Simulation summary

rubidium chromium sulfide RbCrS2 [R3m]
functional: SCAN
net magnetic moment: 0.75 μB per atom

yttrium aluminum sulfide YAl2S3 [P-3m1]
functional: DFT-PBEsol
volume: 17.5 Å³ per atom

Ca2AgSb [Fm-3m]
functional: DFT-PBEsol
lowest optical phonon at the zone centre (negative if imaginary): 64.67 cm⁻¹

sodium strontium sulfide Na2SrS2 [P-3m1]
functional: DFT-PBEsol
remark: without LO-TO splitting
highest zone-center phonon frequency: 231 cm⁻¹